## FrK$_{3}$I$_{4}$ in Cmmm
PBEsol results
cell volume per atom: 47 A^3/atom

## Rb$_{3}$La$_{3}$S$_{3}$Te$_{2}$Se in Cm
HSE06 results
cell volume per atom: 35 A^3/atom

## In$_{2}$AlP$_{3}$ in P3m1
GFN1-xTB (tight binding) results
cell volume per atom: 25 A^3/atom

## LaAu2Zn2 in Fmmm
HSE06 results
cell volume per atom: 21 A^3/atom

## W$_{3}$MoC$_{2}$Si$_{2}$ in P3m1
PBEsol results
cell volume per atom: 13 A^3/atom

## ScIn$_{3}$O$_{4}$Cl$_{2}$Br$_{2}$ in Fmm2
HSE06+D3(BJ) results
cell volume per atom: 20 A^3/atom

## FeRuSi$_{8}$ in Cmmm
r2SCAN results
cell volume per atom: 15 A^3/atom

## GaO (gallium monoxide) in P6$_{3}$mc
r2SCAN results
cell volume per atom: 13 A^3/atom